DFT results

WC run on NbW2 (P-3m1) finished: average DOS within approximately ±0.2 eV of the Fermi level = 0.448 states/eV per atom, Fermi-surface average of vF = 7.913 10⁵ m/s
r²SCAN+rVV10 run on AlNiRhY₂ (Imm2, orthorhombic) finished: average DOS within approximately ±0.2 eV of the Fermi level = 0.711 states/eV per atom
HSE run on ThCd2 (P6/mmm) (remark: doubtful) finished: average DOS within approximately ±0.2 eV of the Fermi level = 0.720 states/eV per atom, Fermi-surface average of vF = 4.928 10⁵ m/s
optB88-vdW run on Ta10Ge7 (P-31m), (10-10) surface, 13.4 Å film finished: average DOS within approximately ±0.2 eV of the Fermi level = 0.598 states/eV per atom
HSE run on V₇Si (100) surface (I4/mmm, tetragonal), film 6.3 angstroms in thickness finished: average DOS within approximately ±0.2 eV of the Fermi level = 0.963 states/eV per atom
AM05 run on Cu₂Ag (0001) surface (P3₁12, trigonal), film 13.0 angstroms in thickness finished: average DOS within approximately ±0.2 eV of the Fermi level = 0.315 states/eV per atom
MS0 run on Au₂RhBa₅ (100) surface (Pbam, orthorhombic), film 9.0 angstroms in thickness finished: average DOS within approximately ±0.2 eV of the Fermi level = 0.812 states/eV per atom
r²SCAN run on AlAg₂Ti (110) surface (P4/mmm, tetragonal), film 4.2 angstroms in thickness finished: average DOS within approximately ±0.2 eV of the Fermi level = 0.710 states/eV per atom, maximum local spin moment = 1.351 μB
vdW-DF3-opt2 run on Ir₂LaGeSi (100) surface (I4mm, tetragonal), film 12.4 angstroms in thickness finished: average DOS within approximately ±0.2 eV of the Fermi level = 0.435 states/eV per atom
GGA-PBEsol run on Ti3CuGa3 (C2/m), (100) surface, 9.8 Å film finished: average DOS within approximately ±0.2 eV of the Fermi level = 0.980 states/eV per atom
mBEEF run on Ru₃V₂Zr (110) surface (P4/mmm, tetragonal), film 6.3 angstroms in thickness finished: average DOS within approximately ±0.2 eV of the Fermi level = 1.012 states/eV per atom
r²SCAN run on Sn₂Ga₃PtY₃ (101̄0) surface (P6̄2m, hexagonal), film 18.8 angstroms in thickness finished: average DOS within approximately ±0.2 eV of the Fermi level = 0.360 states/eV per atom
MS-PBEl run on Ir₂NbTiY (I4̄m2, tetragonal) finished: average DOS within approximately ±0.2 eV of the Fermi level = 0.667 states/eV per atom
HSE run on ZnYMgCa (110) surface (P4mm, tetragonal), film 10.1 angstroms in thickness finished: average DOS within approximately ±0.2 eV of the Fermi level = 0.577 states/eV per atom
optB88-vdW run on Au3Ag2In (P2/m), (001) surface, 19.2 Å film finished: average DOS within approximately ±0.2 eV of the Fermi level = 0.299 states/eV per atom
GGA-PBEsol run on AlPt₂CaSi (100) surface (P4/nmm, tetragonal), film 12.4 angstroms in thickness finished: average DOS within approximately ±0.2 eV of the Fermi level = 0.477 states/eV per atom
r²SCAN run on TaTi₃ (Imm2, orthorhombic) finished: average DOS within approximately ±0.2 eV of the Fermi level = 1.134 states/eV per atom, Fermi-surface average of vF = 2.941 10⁵ m/s
v2-sregTM run on AlB₃P₂As₂ (P3m1, trigonal) finished: average DOS within approximately ±0.2 eV of the Fermi level = 0.137 states/eV per atom
HISS run on Ag₂PdSc₃ (110) surface (P4/mmm, tetragonal), film 9.4 angstroms in thickness finished: average DOS within approximately ±0.2 eV of the Fermi level = 0.664 states/eV per atom
rMS-RPBEl run on Pt₂CoFe₂Mn (110) surface (P4mm, tetragonal), film 3.7 angstroms in thickness finished: average DOS within approximately ±0.2 eV of the Fermi level = 0.804 states/eV per atom, spin polarization near the Fermi level = -53.01 %, maximum local spin moment = 3.806 μB
PBEsol+SOC run on CoRu₄, thin (0001)-oriented layer, slab thickness ca. 11 Å, Miller indices {111} in the underlying cubic lattice, Cu substitution at the outermost Ru positions finished: average DOS within approximately ±0.2 eV of the Fermi level = 1.255 states/eV per atom, maximum local spin moment = 0.974 μB, largest absolute orbital contribution to an atom's magnetic moment = 0.049 μB
HSE run on TaAsTe (Immm), (001) surface, 19.3 Å film finished: average DOS within approximately ±0.2 eV of the Fermi level = 0.412 states/eV per atom
DFT-LDA run on TaNb2Mo5 (I4/mmm) finished: average DOS within approximately ±0.2 eV of the Fermi level = 0.540 states/eV per atom
DFT-LDA run on SnLaSe (100) surface (P4/nmm, tetragonal), film 8.4 angstroms in thickness finished: average DOS within approximately ±0.2 eV of the Fermi level = 0.420 states/eV per atom